Computed values

trigonal Ca1 O6 Si1 Te1 in No. 149 by r2SCAN+rVV10 → formation energy per atom -2.4 eV/atom
orthorhombic Al1 Ge3 Ru4(100) slab in No. 47 by RPBE → hydrogen adsorption energy calculated with the RPBE functional -0.18 eV, sulfur adsorption energy calculated with the RPBE functional -0.68 eV, RPBE adsorption energy difference E_ads(H) − E_ads(S) 0.49 eV
Ni5TlGa2 in I4/mmm by r²SCAN → ρ 9.64 g/cc, energy relative to the most stable decomposition products 150 meV per atom, E_coh 3.99 eV/atom, N(EF) 0.48 per eV per atom
monoclinic Ca2 Cr1 O6 Ti1 in No. 14 by r2SCAN+U → formation energy per atom -3.0 eV/atom
G-phase Sc6Co16Si7 by r²SCAN → formation energy per atom -0.5 eV/atom
orthorhombic O3 Ti1 Tl2 in No. 62 by r²SCAN → shear modulus G 15 GPa, Young modulus 37 GPa
hexagonal As3 Co10 in No. 194 by r²SCAN → bulk modulus K 111 GPa
tetragonal Ac3 Ba1 Sb1 Te3 in No. 123 by r2SCAN+rVV10 → ρ 7.10 g/cc, energy relative to the most stable decomposition products 13 meV per atom, E_coh 4.81 eV/atom, N(EF) 0.36 per eV per atom
monoclinic Ca1 Hf1 Se6 Y2 in No. 12 by an optimally tuned hybrid (PBE-based, with a spin-orbit correction) → theoretical difference between the minimum direct gap and the fundamental gap with the optimally tuned hybrid functional 0.71 eV
tetragonal Pt5 Sn2(001) slab in No. 123 by r²SCAN → specific surface energy 1.6 J m-2
orthorhombic Ge2 Nb4 Si2 Y1 Zr2 in No. 71 by r²SCAN → formation energy per atom -0.7 eV/atom
trigonal Li2 Mg1 O2 in No. 164 by r2SCAN+rVV10 → volume 8 Å^3/atom